Computed values

| Compound | Symmetry | System | Functional | Remark | Result |
|---|---|---|---|---|---|
| α-cristobalite SiO2(101) with 4.9 single silanols per nm² | - | band of the Si-O stretch of OH bonded to Si (mixed with the motion of the slab's own bonds; the lower in wavenumber of 2 such; 2 modes per cell) at the reacting site after the step O-H* + SiMe3(OMe) → O-SiMe2(OMe)* + CH4, 1.6 nm² cell | DFT-PBEsol | such values missed their lab check in r2SCAN+rVV10; the product may have lower forms | intensity-weighted band center in the harmonic approximation 917 1/cm |
| tetragonal InAlP₂ (indium aluminum phosphide) | P4̄m2, tetragonal | point defect W_Al, Δμ_i = 0 for all elements, relative to the elemental phases | DFT-HSE06 | a hybrid suits this metal reservoir poorly; not checked against measurements | formation energy (E_F = E_g/2) 3.58 eV; preferred defect charge q with the electron chemical potential at mid-gap 1 e; defect formation energy ΔH_D,q (q = +2, E_F = E_V) 2.35 eV; defect formation energy ΔH_D,q (q = +1, E_F = E_V) 2.44 eV; defect formation energy ΔH_D,q (q = 0, E_F = E_V) 3.72 eV; defect formation energy ΔH_D,q (q = -1, E_F = E_V) 5.56 eV |
| cubic yttrium oxide | - | point defect Sb_Y, charge -3, spin 1/2, on the Y site with 6 O at a mean 2.28 Å, about C2 symmetry, nucleus: Y with 6 O at 2.19 to 2.35 Å, 5.85 Å from the atom with the most spin, mean of 2 alike | r2SCAN on HSE06 geometries | this charge is never the stable one; the isotropic part lacks core polarization | isotropic hyperfine constant a of yttrium-89 -4.70 MHz; Y-89 axial HFCC b (A∥ = a_iso + 2b) -0.23 MHz |
| otherwise clean InN(11-20) | - | reaction NH3(g) + CH3* → NH2* + CH4(g) (exchange with a surface group; the molecule's H atom bonds to the surface group's C atom, and the rest of the molecule stays on the surface) at a surface In atom, a neighbouring N bears H, 1.40 nm² cell | HSE06-D3(BJ)//r2SCAN+rVV10 | not checked against measurements | ΔE_ads before reaction (negative if bound) -1.56 eV; reaction energy after desorption of the gaseous product, relative to the separated reactants 0.07 eV; product-complex energy relative to the separated reactants (products adsorbed, not yet desorbed) -0.16 eV; desorption energy of the volatile product 0.23 eV |